| Compound | Space group | System | Method | Remark | Result |
|---|---|---|---|---|---|
| IrPt4Pd3 | I4/mmm | (100) surface, 3.9 Å film | DFT (LDA) | doubtful: it includes the strain energy of another functional's geometry | surface formation energy 2.64 J m⁻² |
| LaHg2 | - | (11-20) film, about 8 Å thick, with Ga for the outermost Hg | DFT-PBEsol | - | mean nearest-neighbour distance 2.998 Å; thickness between the outermost atoms 4.929 Å; separation between a replacement atom and the closest atom in the rest of the thin film 2.834 Å |
| SrAuF4 | I4/mcm | neutral Sr vacancy (V_Sr), calculated in a cell of 24 atoms | DFT-r2SCAN | - | D(E) averaged from about 0.4 eV below to about 0.4 eV above E_F 0.456 states/eV per atom |
| Ni2CuSn4 | R-3m | - | HSE12s | - | computed bandgap 0.00 eV |